Computed values

crystal	symmetry	method	result
SrPd2SnSi	No. 129	DFT-r2SCAN	plasma frequency 4.75 eV; rms Fermi velocity 6.27 ×10⁵ m/s; resistivity times mean free path 14.5 ×10⁻¹⁶ Ω m²; lowest plasma frequency 2.70 eV; highest plasma frequency 5.50 eV; resistivity times mean free path along best axis 10.9 ×10⁻¹⁶ Ω m²
NaBi2MnO6	R3	DFT-HSE06	sizes of the largest moments within atomic spheres (Mn) 2.61 μB; sizes of the largest moments within atomic spheres (O) 0.20 μB; sizes of the largest moments within atomic spheres (Bi) 0.10 μB
MnRh5Ir2	No. 139	DFT-r2SCAN	reflectance (450 nm) 71 %; reflectance (550 nm) 76 %; reflectance (633 nm) 76 %; reflectance (650 nm) 76 %
Rb4OF2	No. 55	r2SCAN+rVV10	formation energy -2.1 eV/atom
Rh5CuGa4	P4/mmm	DFT-r2SCAN	resistivity times mean free path along worst axis 24.8 ×10⁻¹⁶ Ω m²
BaGeO3 (barium metagermanate)	No. 2	DFT-r2SCAN	gap slope with pressure 39.1 meV/GPa; theoretical gap slope with log volume -2.44 eV; theoretical least direct gap slope with log volume -2.45 eV; hydrostatic bulk modulus 62.4 GPa
Ca4Au3Bi	No. 139	DFT-r2SCAN	permittivity at 633 nm (ε1) -12; permittivity at 633 nm (ε2) 19
Ti6CoTe2	P-62m	DFT-r2SCAN	volume 17 Å³/atom
Co4Ga3Ge	No. 123	DFT-r2SCAN	absorption of a small sphere in water (400 to 700 nm) 18 μm²/μm³; absorption of a small sphere in water (700 to 1350 nm) 7.7 μm²/μm³
ScMgIrPd	P4mm	DFT-r2SCAN	formation energy -0.8 eV/atom
Nb2W6Mo3	No. 12	DFT-r2SCAN	states at the Fermi level per eV per atom of its element (Nb 4d) 0.41; states at the Fermi level per eV per atom of its element (W 5d) 0.35; states at the Fermi level per eV per atom of its element (Mo 4d) 0.38
Pb6(BAs4O16)(AsO4)	P-4	DFT-HSE06	theoretical band gap 4.5 eV
AgHgF3	No. 161	r2SCAN shifted to the HSE06 gap	theoretical onset above band gap 0.37 eV; onset of direct absorption at 10 per μm 4.08 eV; direct absorption at 589 nm 2.6 per μm; efficiency of an ideal solar cell 0.5 μm thick by direct absorption 20.5 %
Ti3Ta3Ir2	No. 155	DFT-r2SCAN	shear modulus 93.7 GPa; Young's modulus 246 GPa; Poisson ratio 0.31; density 13.7 g/cm³; hydrostatic bulk modulus 220 GPa; universal anisotropy index 0.30
Zr3Co3Ga	No. 63	DFT-r2SCAN	states at the Fermi level 0.68 per eV per atom
LiY2Si2	P4/mbm	DFT-r2SCAN	nearest neighbours (Si–Si) 2.40 Å; nearest neighbours (Li–Si) 2.89 Å; nearest neighbours (Y–Si) 2.94 Å